ReIn6Se7 (space group R3) (dopants close together) was studied in rVV10, where its total magnetization of the cell equals 4 μ_B, its largest on-site spin moment equals 0.958 μ_B and its energy change ΔE on forming the pair from isolated defects equals -1.745 eV. Co_Sc in orthorhombic perovskite AlScO3 (1/8 substitution) was studied in WC, where its total magnetization of the cell equals 4 μ_B and its largest on-site spin moment equals 2.887 μ_B. Within DFT-r2SCAN, Bi_Pb in PbCdNa2O4 (space group P2/m) (1/4 substitution) (remark: doubtful) is found to have a total magnetization of the cell of 0.944 μ_B. Within DFT (LDA), Ge_i× in Ge3SiC4 (space group P-6m2) (32-atom supercell) is found to have a total magnetization of the cell of 0.001 μ_B and a largest on-site spin moment of 0.000 μ_B. Within DFT (LDA), Sn substituting for Bi in SrBi2O4 (space group R-3m) (1 in 8) (remark: doubtful: the moment doesn't fit the electron count, so bands are partly filled on this k-mesh) is found to have a total magnetization of the cell of 0.555 μ_B and a largest on-site spin moment of 0.052 μ_B. Within vdW-DF-cx, Pt substituting for Li in LiLa2FeO6 (space group R-3) (1 in 4) (remark: not the ground state; doubtful: the moment doesn't fit the electron count, so bands are partly filled on this k-mesh) is found to have a total magnetization of the cell of 14.72 μ_B and a largest on-site spin moment of 3.064 μ_B. Within SOGGA, V_As× in NpAsSe (space group P4/nmm) (24-atom supercell) (remark: doubtful) is found to have a total magnetization of the cell of 29.61 μ_B. W_Hg in α-HgS (1/12 substitution) was studied in r2SCAN+SOC, where its total magnetization of the cell equals 2.036 μ_B, its largest on-site spin moment equals 1.520 μ_B and its maximum on-site orbital magnetic moment (absolute value) equals 0.103 μ_B. Si_Te in B8 MgTe (1/24 substitution) was studied in r2SCAN+SOC, where its total magnetization of the cell equals 1.98 μ_B, its largest on-site spin moment equals 0.374 μ_B and its maximum on-site orbital magnetic moment (absolute value) equals 0.004 μ_B. As_Se (next to 3 Pt) in PtHfS2Se2 (space group P3m1) (1/8 substitution) was studied in DFT (LDA) (remark: doubtful), where its total magnetization of the cell equals 0.217 μ_B and its largest on-site spin moment equals 0.059 μ_B. Within DFT-PBEsol, substitutional titanium on the iodine site (site 2 of 2) in a sheet of I4 In1 Li1 O12 (1 out of 8) is found to have a total magnetization of the cell of 1 μ_B and a largest on-site spin moment of 0.606 μ_B. Within mBEEF, Bi substituting for Se (site 1 of 2) in SeS2 (space group P1) (1 in 12) is found to have a total magnetization of the cell of 0.999 μ_B and a largest on-site spin moment of 0.366 μ_B.